Simulation summary

Mo(OH)⁺ + O + 2e⁻ channel in electron ionization of gaseous MoO(OH) / B2GP-PLYP-D3(BJ)//ωB97X-D3(BJ) (remark: not checked against measurements) / 0 K thermochemical limit for the reaction: 14.30 eV
boron nitride (BN) (F4̄3m), Co(B), q = -1, S = 3/2, without phonon–carrier scattering, n_def = 1×10²⁰ cm⁻³ / HSE06 (partly with r2SCAN force constants) + T-matrix and Boltzmann transport (remark: the same calculation in r2SCAN missed its lab check on dopants that give free carriers; leaves out scattering by the defect's spin or reorientation) / LTC at 300 K with the defect modelled solely by its mass difference ΔM: 400 W m⁻¹ K⁻¹
reaction of adsorbed MoOF₄ with adsorbed AlH₃ to form adsorbed AlH₃F and MoOF₃ on Mo(110) / RPBE//rev-vdW-DF2 (remark: a reactant or product has no intact minimum; further bonds break past the saddle) / E_act vs. separately adsorbed reactants: 0.61 eV
β-silicon nitride, Hᵢ–C(Si), charge -3, C1 symmetry, local vibrational mode: the highest of 3 found about its light atoms, mainly a stretch of C-H / r²SCAN (remark: further local modes may be missing) / harm. freq.: 3246 cm-1 / wavenumber ν̃ in the harmonic approximation for ²H on the defect's H site: 2382 cm-1 / harmonic LVM frequency (defect carbon as ¹³C instead of ¹²C): 3237 cm-1
bare (100)-oriented TiN surface, ordered monolayer of the phosphonic acid C4H11O3P (R-PO(OH)2 → RPO3* + H2, R = butyl), Γ = 4.48 molecules nm⁻², 2/cell / optB88-vdW on rev-vdW-DF2 geometries (remark: not checked against measurements; noisy by about 0.05 eV) / φ (uncoated substrate): 3.18 eV
silicon (Si), Hᵢ–Ga(Si), ground-state structure at each charge state q / HSE06 / P_min (q = 0), lowest principal value of the elastic dipole tensor Pij (P > 0 for expansion): 5.9 eV / middle principal value of the elastic dipole tensor Pij at q = 0 (positive = expands the crystal): 6.5 eV / largest eigenvalue of the defect force-dipole tensor at charge 0 (positive when the defect expands the lattice): 9.1 eV
the aqueous conversion of [WO2(C6H6O7)(OH)]⁻ (distorted octahedral, singlet, ligand bound by 1 alcohol O and 2 carboxyl O, protonated at carboxyl O ×2) to [WO(C6H5O7)(OH)2]⁻ (octahedral, singlet, ligand bound by 1 alcohol O and 2 carboxyl O, protonated at carboxyl O), balanced by liquid water; ligand, in any protonation state: citrate / r2SCAN-D4/SMD//B3LYP-D4 with no outer waters (remark: not checked against measurements) / standard ΔG at 25 °C: -11.7 kJ/mol
gas-phase dissociative ionization e⁻ + GeMeF → GeF⁺ + CH3 + 2 e⁻ / ωB97M-V//ωB97X-D3(BJ) (remark: not checked against measurements) / 0 K thermochemical limit for the reaction: 10.21 eV
one Nb atom on free-standing monolayer 1H-MoS2 with two S vacancies, one in each face and as close as they can be / r2SCAN+rVV10 (remark: not checked against measurements) / permeation barrier across the sheet, referenced to the landing site: 3.58 eV
180° wall between polar domains on the (314̄0) plane of wurtzite MgSe, IDB* with kinks 3.5 u.c. apart, migration step = shift of the existing kinks, +3% biaxial strain ⊥ c / r2SCAN+rVV10 (remark: this method missed its lab check) / excess length normal to the domain wall: 7 pm
amorphous HfO₂ surface bearing 6.7 OH groups per nm², reaction O-H* + HfCp(NMe2)3 → O-Hf(C5H5)(NMe2)2* + HNMe2 (HfCp(NMe2)3 = (cyclopentadienyl)tris(dimethylamido)hafnium) at a full inhibitor layer of HCOOH (bound by HCOOH + OH* → CHO2* + H2O; 6.7 per nm²), less one molecule per cell,, 1.19 nm² supercell / ωB97M-V//r2SCAN+rVV10 (remark: not checked against measurements; a surface atom is drawn up, over an unknown barrier; one patch of a glass that a learned potential made; other bonds change too) / ΔEr for forming the adsorbed products from the non-interacting reactants: -1.29 eV / overall reaction energy, separated reactants to separated products: -0.66 eV
perovskite SrTiO3 with 3 Ba for Sr in 4 formula units, lowest arrangement found, (001) film at +1% biaxial strain, space group Pmm2, pseudocubic axes a ≤ b / r2SCAN+rVV10 (remark: not checked against measurements; for one orientation of the dopants; the cell is polar, so this may be a frozen ferroelectric's response; omits the quantum motion that keeps real SrTiO3 non-polar; includes local shifts around the defects) / formal-charge ionic polarization: 23.6 μC/cm2
a-SiCN:H with 39 at.% H (modeled as Si₃₆N₂₂C₂₈H₅₄), reaction Si-CH3 + H2O → Si-OH + CH4 of one molecule with one Si-CH3 bond, one bond chosen for a low TS, 1.86 Å long, coordination 3 N + 1 C at the attacked Si and 3 H + 1 Si at the leaving C, angles to the bond at that C 109°, 112°, 113° / PBE0-D3(BJ) on r2SCAN+rVV10 geometries (remark: the glass is a bond-switching model) / calculated zone-centre energy gap of the cell prior to the molecule's arrival: 5.49 eV / calculated Γ-point band gap of the supercell in the pre-reaction complex: 5.52 eV / calculated E_LUMO − E_HOMO at Γ for the TS cell: 5.48 eV / calculated Γ–Γ gap of the periodic cell in the product configuration: 5.49 eV
the transition state of the gas-phase reaction Hf(CH3O)(MeCp)2(CH3) + Si(NH2)4 → Hf(CH3O)(MeCp)2(NH2) + Si(CH3)(NH2)3, singlet path; second reactant: a molecular model of an amino group; surface modeled: silicon nitride / ωB97X-D3(BJ) (remark: another of the model's groups binds in the highest saddle, which may lie too low) / breaking Hf–C bond length: 2.52 Å / MBO of the breaking Hf–C bond: 0.65 / breaking Si–N bond length: 1.78 Å / MBO of the breaking Si–N bond: 0.96 / interatomic distance R(Hf-N) of the incipient bond: 2.35 Å / MBO(Hf···N) for the bond being formed: 0.51
intermediate in the aqueous cleavage of the Si-O bond of Si(OH)2(O⁻)-OSiH3 (a cluster model of SiO2 in an alkali) by HF, 3 further explicit waters, etchant at 1 mol/L, associative path; at this point: adduct / ωB97M-V/SMD//B3LYP-D4 / Wiberg index of the scissile Si–O bond to the leaving group: 0.54 / IAO atomic charge at the Si centre: 1.90 e / IAO charge q(O) of the leaving atom: -1.02 e / bond order (Wiberg) of the new Si–F linkage: 0.46
P-doped SnO₂ (P42/mnm, 6.25% of Sn sites substituted, 1.7×10²¹ cm⁻³), neutral dopants in a periodic supercell, undoped r2SCAN lattice parameters, without SOC / LAK on r2SCAN geometries (remark: not checked against measurements) / shift of the lowest VBM sublevel (doped − undoped): -0.352 eV / spectral weight of the lowest VBM-derived level: 8 % / change in energy with doping of the next-to-lowest level arising from valence band edge splitting: 0.147 eV / second-lowest-sublevel spectral weight of the split valence band edge Ev: 86 %
gas-phase reaction Sn(nBu)Cl3 → SnCl3 + nBu / a collision-limit estimate on ωB97M-V//PBE0-D3(BJ) (remark: not checked against measurements) / log₁₀ of the upper-bound high-pressure-limit rate coefficient in s⁻¹ at 200 °C: -10.8 / log₁₀ of the upper-bound high-pressure-limit rate coefficient in s⁻¹ at 300 °C: -5.4 / log₁₀ of the upper-bound high-pressure-limit rate coefficient in s⁻¹ at 400 °C: -1.6
elementary step Al(CH₃CH(CH₂)CH₃)2(Me-amd)* → Al(CH₃CH(CH₂)CH₃)(Me-amd)* + CH₃CH(CH₂)CH₃* over Al₃Sc(111) with mixed Al/Sc termination, Me-amd: N,N'-dimethylacetamidinate / r2SCAN+rVV10//rev-vdW-DF2 (remark: the same calculation in rev-vdW-DF2 missed its lab check) / forward barrier Ea,fwd, referenced to the adsorbed reactant: 0.72 eV / transition-state level on the energy profile, with the gas-phase reactant as zero: -0.89 eV
surface Al vacancy on Al-terminated CuAl(111̄) (C2/m phase), lowest-energy p(1×1) displacement pattern found for the top atoms, Miller indices for β = 125° / r2SCAN + transition-state theory with r2SCAN vibrations (remark: this method missed its lab check on pure metals' adatoms; its lowest form is Al vacancy plus Al on Cu's site plus Cu on Al's site; another, rearranged cut of this plane is lower; this form of the face wouldn't be stable in equilibrium; the path runs obliquely to this direction) / decimal logarithm of the defect diffusivity in cm²/s for surface migration along [11̄0] at 300 °C: -16.3 / log10 of the surface-layer thickness–diffusivity product for mass transport (δD, cm^3 s^-1), 100 °C, along [11̄0], at exact stoichiometry: -37.3 / log10 of the surface-layer thickness–diffusivity product for mass transport (δD, cm^3 s^-1), 300 °C, along [11̄0], at exact stoichiometry: -27.5 / log10 of the surface-layer thickness–diffusivity product for mass transport (δD, cm^3 s^-1), 400 °C, along [11̄0], at exact stoichiometry: -24.8
intact O₂ molecule in the interstitial space of amorphous In–Ga–Zn oxide (In/Ga/Zn = 3/1/1), at a void-edge site hosting molecular O₂ (S = 1) at q = 0, neither O coordinated to a metal / r²SCAN (remark: a learned potential made the glass; not checked against measurements, and a related check on crystals missed; one site in one model; in a larger cell the conduction band may take its electrons) / correlation energy U: -0.03 eV
reaction Ni(CH3CH(CH2)NC(CH3)NCH(CH3)CH3)(iPr-amd)* → Ni(iPr-amd)* + CH3CH(CH2)NC(CH3)NCH(CH3)CH3* on Al/Ni-terminated NiAl(110), iPr-amd: N,N'-diisopropylacetamidinate / optB88-vdW//rev-vdW-DF2 (remark: the same calculation in rev-vdW-DF2 missed its lab check) / forward barrier Ea,fwd, referenced to the adsorbed reactant: 0.29 eV
alpha-quartz silica, Nb(Si), total spin moment of 0 μB in the +1 charge state and 1 μB in the 0 charge state / r²SCAN / ΔQ (+1/0): 3.46 amu^½ Å / maximum atomic displacement between charge states +1 and 0: 0.37 Å
gas-phase ion-pair formation e⁻ + AlMe(PH3) → Al(PH3)⁺ + CH3⁻ + e⁻ / ωB97M-V//ωB97X-D3(BJ) (remark: not checked against measurements) / 0 K thermochemical limit for the reaction: 8.09 eV
an extra F atom in amorphous W2N, mean over cells, without zero-point energy / r²SCAN (remark: not checked against measurements; the glass itself settled at a site, which makes this unsure; a most stable site has a host atom moved to another place, and a lower one may have been missed; a cell of the glass isn't fully settled; a learned potential made the glass) / absorption energy per atom at the most stable site relative to F₂ gas: -3.10 eV
AlN(101̄0) surface with every top-layer Al capped by one NH₂ and every top-layer N capped by one H, reaction N-AlCl2* + NH3 → N-AlCl(NH2)* + HCl (co-reactant's ligand exchange; following N-H* + AlCl3 → N-AlCl2* + HCl; the grafted Al is bonded to one N and two NH2 of the surface), 0.93 nm² surface cell / r2SCAN+rVV10 / ΔZPE‡ (transition state minus adsorbed state): 0.03 eV / zero-point energy correction to the transition-state energy relative to the separated reactants: 0.13 eV / zero-point energy correction to the adsorption energy before reaction: 0.09 eV / ΔZPE of reaction (separated reactants → separated products): -0.07 eV
Al(acac)(CH3) adsorbed on Al-terminated θ-CuAl2(001), acac: acetylacetonate / rev-vdW-DF2 / d_max(C-O) within the adsorbate: 1.50 Å
CH₂CHCHCHCHCHCC(a) → CHCHCHCC(a) + CH₂CHCH(a) on the copper (111) surface / harmonic transition-state theory on r2SCAN+rVV10//rev-vdW-DF2 (remark: the same calculation in rev-vdW-DF2 missed its lab check on barriers) / log10 of the forward rate coefficient in s⁻¹ at 200 °C: -2.8 / log10 of the forward rate coefficient in s⁻¹ at 300 °C: -0.1 / log10 of the forward rate coefficient in s⁻¹ at 400 °C: 1.8 / base-10 logarithm of the per-site reverse rate constant in s⁻¹ at 300 °C and unit coverages: 9.0
near-interface hydrogen interstitial in SiO₂/Si(001) model 3, 8.3 Å deep in the Si from interface 1, bonds to 2 Si at charge +1 vs. 1 Si at charge -1 / TASK (remark: one site in one model; shallow levels aren't counted) / ground-state charge state in the p-type limit (EF at the Si VBM): 1 e / stable charge state at the Si CBM: -1 e
the gas-phase dissociation SiHBrI⁺ → SiBrI⁺ + H / ωB97M-V//ωB97X-D3(BJ) (remark: not checked against measurements) / D(0 K): 3.50 eV
a shorted capacitor of polar (Pca21) Hf0.5Zr0.5O2 (001) between W(110) electrodes, 8 cation planes thick, ordered alloy, bcc W strained to fit the film, abrupt single-domain model, polarization counted from cubic fluorite, with W in place of all the outermost cations and 1 O added for each outermost cation at its top interface, polarized toward the top interface / r2SCAN+rVV10 (remark: not checked against measurements) / out-of-plane electric field Ez inside the film (negative if antiparallel to P): -0.9 MV/cm
dinickel silicide (Ni₂Si) (Pnma), substrate-free layer, 0.49 nm thick, parallel to the (100) plane, atomic layers: 12, termination: Ni on both faces, as-cut spacing to next Ni layer: 0.63 Å / RPBE on rescaled r2SCAN geometries (remark: not checked against measurements) / per-atom excess energy E_exc vs. bulk (0 K): 0.443 eV/atom / energy relative to bulk, normalised to the nominal surface area (T = 0 K): 1.58 J/m²
gaseous Ir(EtCp)(cod), name: (1,5-cyclooctadiene)(ethylcyclopentadienyl)iridium / ωB97M-V without VV10//ωB97X-D3(BJ) / total dipole moment: 1.32 D